First-principles data

[r²SCAN] monoclinic ScZr3C3Br2 [P2/m], anion: C: reaction energy for hydrolysis to CH4 = -3.14 eV per H₂O